Simulation summary

Sn4AgCo (C2/c, no. 15)
functional: r²SCAN
magnetization M: 0.13 Bohr magnetons per atom

CoTe2O5 (Pbcn)
functional: r2SCAN+U
magnetization M: 0.00 Bohr magnetons per atom

Co5RhIr6 (Immm)
functional: r²SCAN
magnetization M: 0.00 Bohr magnetons per atom

InIr2U2 (P4/mbm, no. 127)
functional: r²SCAN
magnetization M: 0.00 Bohr magnetons per atom